Calculated properties

When the reaction HfCl4 → HfCl3* + Cl* at a full inhibitor layer of pyridine (bound by pyridine → C5H4N* + ½ H2; 4.5 per nm²) on bare TiN(100) (1.78 nm² cell) is calculated with optB88-vdW//r²SCAN+rVV10 (remark: not checked against measurements; other bonds change too; the inhibitors move aside, over an unknown barrier), the final-state energy with products adsorbed, relative to reactants at infinite separation is 0.18 eV.
We ran optB88-vdW//rev-vdW-DF2 on H loss from cyclo[CH2CH2CH2CH2CHCH]* to the surface, giving cyclo[CH2CH2CH2CHCHCH]* + H*, on Ir(111) (remark: not checked against measurements) and found that its ΔE_rxn (species adsorbed separately) is -0.54 eV.
When the reaction [C5H7O2]* + MoCp2H2 → H* + [C5H7O2]MoH(C5H5)2 (MoCp2H2 = bis(cyclopentadienyl)dihydridomolybdenum) at a full inhibitor layer of acetylacetone (enol) (bound by Hacac + NH2* → C5H7O2* + NH3; 3.4 per nm²), less one molecule per cell, on amorphous Si3N4 with 4.3 NH2 and 4.3 NH per nm² (1.16 nm² cell) is calculated with HSE06-D3(BJ)//r²SCAN+rVV10 (remark: not checked against measurements; its edge-sharing tetrahedra may be unusually reactive; one patch of a glass that a learned potential made; the slab has a lower form), the final-state energy with products adsorbed, relative to reactants at infinite separation is 0.25 eV.
When the reaction O-H* + Ru(EtCp)(NC4H4) → O-Ru(EtCp)* + pyrrole (Ru(EtCp)(NC4H4) = (ethylcyclopentadienyl)(pyrrolyl)ruthenium) at a full inhibitor layer of acetic acid (bound by AcOH + OH* → C2H3O2* + H2O; 3.4 per nm²) on OH-terminated amorphous SiO2 (4.1 OH nm⁻²) (surface cell area 1.45 nm²) is calculated with r²SCAN+rVV10 (remark: not checked against measurements; one patch of a glass that a learned potential made; the separated products may be too high; the slab has a lower form), the energy of the separated products relative to the separated reactants is 1.00 eV.
We ran r²SCAN+rVV10//rev-vdW-DF2 on the reaction SiH2F2* → SiHF2* + H* on Mo/Si-terminated tetragonal MoSi2(110) (remark: not checked against measurements) and found that its ΔE_rxn (species adsorbed separately) is 0.13 eV.
When the reaction AlCpCl2* → AlCpCl* + Cl* on Al/Rh-terminated RhAl(110) is calculated with RPBE//rev-vdW-DF2 (remark: this method puts whole depositions too far uphill), the ΔE_rxn (species adsorbed separately) is -0.05 eV.
We ran r²SCAN+rVV10 on the reaction C3H9Si* + H2O → C3H10OSi + H* at a full inhibitor layer of (dimethylamino)trimethylsilane (bound by SiMe3(NMe2) + H* → SiC3H9* + C2H7N; 2.7 per nm²) on amorphous Al2O3 with 7.2 OH per nm² (1.11 nm² cell) (remark: this method missed its lab check on layers' densities and losses; one patch of a glass that a learned potential made; the slab has a lower form) and found that its final-state energy with products adsorbed, relative to reactants at infinite separation is 0.10 eV, its energy of the separated products relative to the separated reactants is 0.47 eV and its by-product desorption energy is 0.37 eV.
We ran optB88-vdW//rev-vdW-DF2 on surface-mediated loss of the P(CH3)3 ligand, Cu(P(CH3)3)* → Cu* + P(CH3)3*, on Al-terminated θ-CuAl2(001) (remark: this method puts whole depositions too far uphill; the surface itself rearranges) and found that its ΔE_rxn (species adsorbed separately) is 0.45 eV.
We ran r²SCAN+rVV10//rev-vdW-DF2 on the reaction OH* → H* + O* on Co/Si-terminated CoSi(100) precovered with 15.4 Si per nm² (supercell area of 1.17 nm²) (remark: not checked against measurements; the surface itself rearranges; the layer rearranges into a higher form than its reference, and a lower one may exist; the slab's lower magnetic state isn't used) and found that its ΔE_rxn (species adsorbed separately) is -0.73 eV.
We ran optB88-vdW//rev-vdW-DF2 on splitting of chemisorbed TiCl4 into adsorbed TiCl3 and a chlorine adatom on Al-terminated Al3Ti(110) (remark: this method puts whole depositions too far uphill) and found that its ΔE_rxn (species adsorbed separately) is 0.40 eV.
We ran rev-vdW-DF2//r²SCAN+rVV10 on the etch step (*Ge)SiCl3 + HCl(g) → *GeH + SiCl4(g) (HCl breaking the last Si-Ge back bond; once the site has reacted with 2 Cl2; Ge in place of two of the site's Si neighbours) on (2×1)-reconstructed Si(100) carrying one Cl on every dimer atom (1.18 nm² supercell) (remark: not checked against measurements; includes the strain of a crowded layer; other bonds change too) and found that its net reaction energy including product desorption, relative to the separated reactants is -2.43 eV, its reaction energy from the separated reactants to the adsorbed products, before desorption is -2.76 eV and its E_des of the gaseous product is 0.33 eV.
We ran RPBE//rev-vdW-DF2 on the reaction Mo(C6H6)* → Mo* + C6H6* on Mo(110) precovered with 10.7 O per nm² (1.12 nm² cell) (remark: this method puts whole depositions too far uphill; the layer rearranges into a higher form than its reference, and a lower one may exist; the layer has a lower arrangement that the search missed) and found that its ΔE_rxn (species adsorbed separately) is 1.57 eV.
When the reaction CHCO* → CHC* + O* on Pt(111) is calculated with RPBE//rev-vdW-DF2 (remark: not checked against measurements), the ΔE_rxn (species adsorbed separately) is 2.02 eV.
When the elementary step MoOBr2* → MoOBr* + Br* on β-Mo2N(001) (Mo/N termination) is calculated with RPBE//rev-vdW-DF2 (remark: this method puts whole depositions too far uphill), the ΔE_rxn (species adsorbed separately) is -0.80 eV.
When the surface reaction NH2_ads → NH_ads + H_ads on single-crystal Rh(111) is calculated with RPBE//rev-vdW-DF2 (remark: not checked against measurements), the ΔE_rxn (species adsorbed separately) is -0.19 eV.
We ran RPBE//rev-vdW-DF2 on CH3N(CH)CH2CH2N(CH2)CH3* dissociation to CH3N(C)CH2CH2N(CH2)CH3* + H* on the CoAl(110) surface exposing both Al and Co (remark: not checked against measurements) and found that its ΔE_rxn (species adsorbed separately) is -1.53 eV.
We ran RPBE//rev-vdW-DF2 on the reaction H2O* + Cl* → HCl* + OH* on Al-terminated γ-TiAl(110) (remark: not checked against measurements) and found that its ΔE_rxn (species adsorbed separately) is 0.41 eV.
When the dissociation of adsorbed Al(CH3CH(CH2)CH3)Cl into adsorbed AlCl and CH3CH(CH2)CH3 on Al-terminated RuAl(100) is calculated with optB88-vdW//rev-vdW-DF2 (remark: this method puts whole depositions too far uphill), the ΔE_rxn (species adsorbed separately) is 0.29 eV.
We ran RPBE//rev-vdW-DF2 on CH3C(CH2)NH2* dissociation to CH3C(CH)NH2* + H* on the NiAl(110) surface exposing both Al and Ni (remark: not checked against measurements) and found that its ΔE_rxn (species adsorbed separately) is 0.53 eV.
When the reaction [C4H8O]H* + HfCl4 → [C4H8O]HfCl3* + HCl at a full inhibitor layer of butanal (bound by butanal + H* → C4H9O*; 3.0 per nm²), less one molecule per cell, on hydroxylated m-ZrO2(-111) with 4.5 bridging OH/nm² (surface cell area 1.33 nm²) is calculated with HSE06-D3(BJ)//r²SCAN+rVV10 (remark: not checked against measurements), the energy of the separated products relative to the separated reactants is -0.79 eV.
When the reaction cyclo[CH(SiH2)CHCHCHCH]* → (Cp)* + SiH2* on Si-terminated C49-TiSi2(021) (axes a < c < b) is calculated with r²SCAN+rVV10//rev-vdW-DF2 (remark: not checked against measurements), the ΔE_rxn (species adsorbed separately) is 0.05 eV.
We ran ωB97M-V//r²SCAN+rVV10 on the reaction C4H9S* + H2O → BuSH + OH* at a full inhibitor layer of butanethiol (bound by BuSH + OH* → C4H9S* + H2O; 4.1 per nm²) on model native oxide of W: a-WO3, 4.1 OH nm⁻² (surface cell area 1.46 nm²) (remark: r2SCAN+rVV10 missed its lab check on layers' densities and losses; one patch of a glass that a learned potential made) and found that its final-state energy with products adsorbed, relative to reactants at infinite separation is -0.62 eV, its energy of the separated products relative to the separated reactants is -0.07 eV and its by-product desorption energy is 0.55 eV.
We ran RPBE//rev-vdW-DF2 on splitting of chemisorbed CH2NH2 into adsorbed CHNH2 and a hydrogen adatom on Si-terminated TaSi2(10-12) (remark: not checked against measurements; the surface itself rearranges) and found that its ΔE_rxn (species adsorbed separately) is 0.54 eV.
When the reaction BuSH → SBu* + H* (by S-H scission; BuSH = butanethiol) on Ge(100)-(2×1), with one H on each dimer atom (1.28 nm² cell) is calculated with HSE06-D3(BJ)//r²SCAN+rVV10 (remark: not checked against measurements), the final-state energy with products adsorbed, relative to reactants at infinite separation is -0.55 eV.
We ran rev-vdW-DF2//r²SCAN+rVV10 on the reaction CH3* + H* → CH4(g) (recombinative desorption) at two neighbouring top atoms (Ga-CH3 and Ga-H) on otherwise H-terminated GaN(0001) with one Sc atom substituted at the nearest equivalent top-layer site not bonded to the reaction site (3/4 ML H, 1.05 nm² supercell) (remark: not checked against measurements; the surface rearranged as it relaxed) and found that its reaction energy ΔEr to the isolated products is 2.94 eV, its reaction energy to the adsorbed products, before desorption is 2.72 eV and its product desorption energy is 0.22 eV.
We ran RPBE//r²SCAN+rVV10 on the reaction N-H* + N-GaMe2* → (N)2GaMe* + CH4 (later ligand exchange; following N-H* + GaMe3 → N-GaMe2* + CH4; the grafted Ga is bonded to one N and one NH2 of the surface) on GaN(10-10), with one NH2 on each top Ga and one H on each top N (0.99 nm² cell) (remark: not checked against measurements) and found that its reaction energy to separated products at the most favorable site found is -0.13 eV.
When the reaction CH3F* → CH3* + F* on Si-terminated NiSi2(111) is calculated with optB88-vdW//rev-vdW-DF2 (remark: not checked against measurements), the ΔE_rxn (species adsorbed separately) is -2.74 eV.
We ran HSE06-D3(BJ)//r²SCAN+rVV10 on the reaction [C2H5O]* + MoCl5 → Cl* + [C2H5O]MoCl4 at a full inhibitor layer of ethanol (bound by EtOH + OH* → C2H5O* + H2O; 4.7 per nm²) on amorphous Ta2O5 with 4.7 OH per nm² (1.27 nm² cell) (remark: not checked against measurements; in the adsorbed product the ligand only bridges to the surface; one patch of a glass that a learned potential made; the slab has a lower form) and found that its final-state energy with products adsorbed, relative to reactants at infinite separation is -1.26 eV.
When the reaction triazole → C2H3N3* (with its ring open; triazole = 1,2,4-triazole) on clean Cu(111) (surface cell area 0.88 nm²) is calculated with rev-vdW-DF2//r²SCAN+rVV10 (remark: not checked against measurements), the reaction energy from the separated reactants to the adsorbed products, with the surface annealed is -0.82 eV.
We ran rev-vdW-DF2//r²SCAN+rVV10 on the reaction Ru(chd)(CO)3 → C9H7O3Ru* + H* (by C-H scission; Ru(chd)(CO)3 = tricarbonyl(1,3-cyclohexadiene)ruthenium) at a full inhibitor layer of butanal (bound by butanal → C4H7O* + ½ H2; 3.8 per nm²), less one molecule per cell, on bare Ru(0001) (1.57 nm² cell) (remark: not checked against measurements; the inhibitors move aside, over an unknown barrier) and found that its final-state energy with products adsorbed, relative to reactants at infinite separation is -1.20 eV.
We ran rev-vdW-DF2 on the reaction CH4* → CH3* + H* on Al-terminated Al3Ta(110) (remark: not checked against measurements) and found that its ΔE_rxn (species adsorbed separately) is 0.53 eV.
We ran rev-vdW-DF2 on the reaction SiCH3* + H* → CH4* + Si* on Si-terminated NbSi2(10-12) (remark: not checked against measurements) and found that its ΔE_rxn (species adsorbed separately) is 0.63 eV.